With r²SCAN, we obtain for MgPd2Zn (P4/mmm) an atomic volume of 14.8 Å³/atom.
Calculations on AgNb2O6 (P2_1/c, #14) with r²SCAN yield a ΔE_f of -2.24 eV per atom.
Calculations on HgZn2Se3 (Cc, #9) with r²SCAN+rVV10 shifted to the HSE06 gap yield a long-wavelength limit of the optical refractive index n_∞ of 2.69, an optical permittivity ε_opt of 7.23, an index of refraction at 589 nm of 2.92, a birefringence in the long-wavelength limit of 0.041, a birefringence value (Δn) at λ = 589 nm of 0.055 and a direct optical absorption onset E_onset at 1 μm⁻¹ of 1.48 eV.
With r²SCAN, we obtain for Ag2RhIn (P4/mmm, #123) a wavelength of the dip in R(λ) of 440 nm and a dip reflectivity R_dip of 46 %.
With r²SCAN, we obtain for Tm3Cu4Sn4 (Immm, #71) an absorptive part ε_2 of the interband dielectric function averaged from 800 to 2500 nm of 21.
Calculations on NbNiCu (Immm) with r²SCAN yield an orbital-resolved DOS at E_F for Nb 4d (eV⁻¹ per Nb atom) of 1.05, an orbital-resolved DOS at E_F for Ni 3d (eV⁻¹ per Ni atom) of 0.57 and an orbital-resolved DOS at E_F for Cu 3d (eV⁻¹ per Cu atom) of 0.12.
Calculations on Cu2ZnAlS4 (I-42m, #121) with r²SCAN yield an average Bader volume of Cu of 13.3 Å3, an average Bader volume of Zn of 12.8 Å3, an average Bader volume of Al of 5.3 Å3 and an average Bader volume of S of 25.8 Å3.
With r²SCAN+rVV10, we obtain for Te2S3Cl (P-1) an electron effective mass of 0.57 mₑ.